Computed values

1. orthorhombic LaCuGa2 (space group Cmmm, orthorhombic): r2SCAN meta-GGA crystallographic density D_x 6.96 g/cm3, signed distance to the hull of all other phases (positive above) 40 meV/atom, energy of cohesion 3.95 eV/atom, DOS(E_F) 0.65 per eV per atom
2. monoclinic W2As3 (space group C2/m, monoclinic): r2SCAN meta-GGA crystallographic density D_x 11.26 g/cm3, signed distance to the hull of all other phases (positive above) -40 meV/atom, energy of cohesion 5.01 eV/atom, DOS(E_F) 0.33 per eV per atom
3. hexagonal RePd3 (space group P-6m2, hexagonal): r2SCAN+rVV10 crystallographic density D_x 14.38 g/cm3, signed distance to the hull of all other phases (positive above) 32 meV/atom, energy of cohesion 5.32 eV/atom, DOS(E_F) 1.08 per eV per atom
4. HgZnSeS (space group R3m): r2SCAN meta-GGA crystallographic density D_x 6.44 g/cm3, signed distance to the hull of all other phases (positive above) 77 meV/atom, energy of cohesion 2.40 eV/atom
5. defect chalcopyrite ZnGa2Te4 (space group I-4, tetragonal): r2SCAN meta-GGA crystallographic density D_x 5.50 g/cm3, signed distance to the hull of all other phases (positive above) -16 meV/atom, energy of cohesion 2.78 eV/atom; vs experiment: density 5.67 g/cm³ (defect chalcopyrite, structure assignment uncertain)
6. betaII-Li2FeSiO4: r2SCAN meta-GGA crystallographic density D_x 3.28 g/cm3, signed distance to the hull of all other phases (positive above) 34 meV/atom, energy of cohesion 5.34 eV/atom
7. tetragonal LaPd2Sb2 (space group P4/nmm, tetragonal): r2SCAN meta-GGA crystallographic density D_x 8.60 g/cm3, signed distance to the hull of all other phases (positive above) -16 meV/atom, energy of cohesion 4.40 eV/atom, DOS(E_F) 0.35 per eV per atom
8. orthorhombic ScTeSe (space group Cmcm, orthorhombic): r2SCAN+rVV10 crystallographic density D_x 5.26 g/cm3, signed distance to the hull of all other phases (positive above) 68 meV/atom, energy of cohesion 4.57 eV/atom, DOS(E_F) 0.198 per eV per atom